First-principles data

intermetallic PtNi in R3̄m, rhombohedral | PBEsol | net spin moment: 0.5 μB per atom [measured: PtNi (disordered, Fm-3m): saturation moment per atom = 0.25 μB (disordered, vibrating sample magnetometer)]
scandium gold iron oxide (ScAu₂FeO₄) in C2/m, monoclinic, -1% (001) biaxial strain | vdW-DF-cx | net spin moment: 0.0 μB per atom
chromium sulfide (Cr₃S₄), 2D form, fixed Cr₃Se₄ cell | RPBE | net spin moment: 1.4 μB per atom
cesium iron bromide (CsFeBr₄) in P4/mmm, tetragonal | r²SCAN | net spin moment: 0.0 μB per atom
MnZnSb2O7 in C2, +1.6% uniaxial strain along [010], other dimensions held | LDA | net spin moment: 0.5 μB per atom
vanadium platinum sulfide (VPtS₄) in P2/m, monoclinic | WC | net spin moment: 0.2 μB per atom
Tl4CuCrF8 in P4/mmm | r²SCAN | net spin moment: 0.3 μB per atom
GdYPt2Sn2 in R3m, on the lattice of GdYPt2Bi2 | HSE06 | net spin moment: 1.3 μB per atom